{"compound": "hexagonal GaTe", "space_group": "P63/mmc", "system": "sheet, 1 layer", "method": "PBE+D3(BJ)", "mean nearest-neighbour (NN) spacing [angstrom]": 2.563, "vertical distance between the top and bottom atoms [angstrom]": 5.012, "unit-cell edge length a [angstrom]": 4.078}
{"compound": "rhombohedral MgScGaO₄", "space_group": "R3m", "system": "(112̄0) surface plane, film 8.2 angstroms in thickness", "method": "r2SCAN", "mean nearest-neighbour (NN) spacing [angstrom]": 1.933, "vertical distance between the film's topmost and bottommost nuclei [angstrom]": 6.901, "minimum distance between any two atoms [angstrom]": 1.832}
{"compound": "PtSn4", "space_group": "Ccce", "system": "(110) surface, 8.3 Å film", "method": "LDA", "mean nearest-neighbour (NN) spacing [angstrom]": 2.673, "vertical distance between the film's topmost and bottommost nuclei [angstrom]": 7.320, "minimum distance between any two atoms [angstrom]": 2.649}
{"compound": "tetragonal Gd₂BiO₂", "space_group": "I4/mmm", "system": "(101) surface plane, film 11.2 angstroms in thickness", "method": "PBEsol", "mean nearest-neighbour (NN) spacing [angstrom]": 2.414, "vertical distance between the film's topmost and bottommost nuclei [angstrom]": 9.838, "minimum distance between any two atoms [angstrom]": 2.121}
{"compound": "monoclinic AlB₂N₃", "space_group": "Cc", "system": "(010) surface plane, film 4.0 angstroms in thickness", "method": "r2SCAN", "mean nearest-neighbour (NN) spacing [angstrom]": 1.471, "vertical distance between the film's topmost and bottommost nuclei [angstrom]": 3.790, "minimum distance between any two atoms [angstrom]": 1.339}
{"compound": "tantalum(III) nitride", "system": "(101̄0)-oriented slab, approximately 8 Å thick, with Zr on the outermost Ta sites", "method": "PBEsol", "mean nearest-neighbour (NN) spacing [angstrom]": 2.165, "vertical distance between the top and bottom atoms [angstrom]": 6.619, "nearest-neighbour distance from a substitution site to the rest of the slab [angstrom]": 2.177}
{"compound": "pyrite-type palladium diselenide", "system": "(001) surface plane, film 6.3 angstroms in thickness", "method": "PBEsol", "mean nearest-neighbour (NN) spacing [angstrom]": 2.463, "vertical distance between the film's topmost and bottommost nuclei [angstrom]": 4.626, "minimum distance between any two atoms [angstrom]": 2.436}
{"compound": "rhombohedral In₂GaAl₂As₅", "space_group": "R3m", "system": "(112̄0) surface plane, film 4.2 angstroms in thickness", "method": "PBE", "mean nearest-neighbour (NN) spacing [angstrom]": 2.486, "vertical distance between the film's topmost and bottommost nuclei [angstrom]": 2.935, "minimum distance between any two atoms [angstrom]": 2.420}
{"compound": "low quartz (silicon(IV) oxide)", "system": "(101̄0) surface plane, film 10.0 angstroms in thickness", "method": "PBEsol", "mean nearest-neighbour (NN) spacing [angstrom]": 1.598, "vertical distance between the film's topmost and bottommost nuclei [angstrom]": 9.145, "minimum distance between any two atoms [angstrom]": 1.519}
{"compound": "monoclinic HgP₄", "space_group": "P2₁/c", "system": "(010) surface plane, film 15.6 angstroms in thickness", "method": "r2SCAN", "mean nearest-neighbour (NN) spacing [angstrom]": 2.256, "vertical distance between the film's topmost and bottommost nuclei [angstrom]": 14.71, "minimum distance between any two atoms [angstrom]": 2.144}
{"compound": "L10 NiFe", "space_group": "P4/mmm", "system": "(110) surface plane, film 5.3 angstroms in thickness", "method": "PBE", "mean nearest-neighbour (NN) spacing [angstrom]": 2.484, "vertical distance between the film's topmost and bottommost nuclei [angstrom]": 3.516, "minimum distance between any two atoms [angstrom]": 2.475}
{"compound": "monoclinic SnSSe", "space_group": "Cm", "system": "2D form, 1 ML", "method": "PBE+D3(BJ)", "mean nearest-neighbour (NN) spacing [angstrom]": 2.632, "vertical distance between the top and bottom atoms [angstrom]": 3.286, "unit-cell edge length a [angstrom]": 3.749, "lattice parameter b [angstrom]": 19.42}